alpha-quartz SiO2 (P3221), B on Si's site next to a vacancy of O, net spin 1 μB at charge 0 and 0 μB at charge -1 by DD-r2SCAN (remark: the pair isn't bound at some charges; one vibration describes it poorly; such values missed their lab check) → S<sub>HR</sub> in charge state 0, from the geometry of charge state -1 140, effective phonon frequency ħΩ for charge state 0 in the 0/-1 configuration coordinate diagram 22 meV, S<sub>HR</sub> in charge state -1, from the geometry of charge state 0 51, effective phonon frequency ħΩ for charge state -1 in the 0/-1 configuration coordinate diagram 31 meV, free-to-bound emission linewidth at 0 K (electron capture in charge state 0) 0.52 eV, full width at half maximum of the emission band at 0 K for hole capture at charge -1 0.69 eV
monoclinic HfO2 (P21/c), interstitial Cu, net spin 1 μB at charge +2 and 0 μB at charge +1 by HISS (remark: one vibration describes it poorly; such values missed their lab check) → S<sub>HR</sub> in charge state +2, from the geometry of charge state +1 84, effective phonon frequency ħΩ for charge state +2 in the +2/+1 configuration coordinate diagram 22 meV, S<sub>HR</sub> in charge state +1, from the geometry of charge state +2 81, effective phonon frequency ħΩ for charge state +1 in the +2/+1 configuration coordinate diagram 17 meV, free-to-bound emission linewidth at 0 K (electron capture in charge state +2) 0.42 eV
beta-Si<sub>3</sub>N<sub>4</sub>, H at an interstitial site complexed with P substituting for Si (H<sub>i</sub>–P<sub>Si</sub>), spin magnetic moments of 0 and 1 μB in charge states +2 and +1, respectively, metastable in charge state +2 by DD-r2SCAN (remark: a lower electronic state was found; it has rearranged away from the named sites; one charge is never the lowest (negative U); the pair isn't bound at some charges; one vibration describes it poorly; such values missed their lab check) → S<sub>HR</sub> in charge state +2, from the geometry of charge state +1 14, effective phonon frequency ħΩ for charge state +2 in the +2/+1 configuration coordinate diagram 350 meV, effective phonon frequency ħΩ for charge state +1 in the +2/+1 configuration coordinate diagram 67 meV